Computed values

Q: What does PBE give for La2Y2N3F3 [Pm] (+1.6% uniaxial strain along [001])?
A: The reciprocal of the direction-averaged inverse hole effective mass is 1.289 mₑ, the strain energy is 1.293 meV/atom and the uniaxial normal stress (compression negative) is 1.574 GPa.

Q: What does PBE+D3(BJ) give for ordered InTe0.25Se0.375S0.375 [Pm] (+0.5% biaxial strain in the (001) plane)?
A: The reciprocal of the direction-averaged inverse hole effective mass is 0.146 mₑ, the strain energy is 0.188 meV/atom and the mean in-plane normal stress in the tension-positive convention is 0.369 GPa.

Task: estimate the TPSS result for M'-YTaO4 [P2/c].
Answer: reciprocal of the direction-averaged inverse hole effective mass 1.925 mₑ

Task: estimate the PBE result for GaAl2N2P [P21] (on the lattice of GaAl2N2As).
Answer: reciprocal of the direction-averaged inverse hole effective mass 0.455 mₑ

Task: estimate the PBEsol+U result for Zn7S5Se2 [I-4m2].
Answer: reciprocal of the direction-averaged inverse hole effective mass 0.425 mₑ

Q: What does AM05 give for cubic perovskite strontium stannate (remark: doubtful)?
A: The reciprocal of the direction-averaged inverse hole effective mass is 0.979 mₑ.

Task: estimate the PBE result for cubic perovskite RbZnF3 [Pm-3m] (remark: doubtful).
Answer: reciprocal of the direction-averaged inverse hole effective mass 1.326 mₑ

Q: What does GFN1-xTB (tight binding) give for ordered W0.75Mo0.25S2 [Imm2] (+1.5% biaxial strain in the (010) plane)?
A: The reciprocal of the direction-averaged inverse hole effective mass is 0.782 mₑ, the strain energy is 5.290 meV/atom and the mean in-plane normal stress in the tension-positive convention is 3.206 GPa.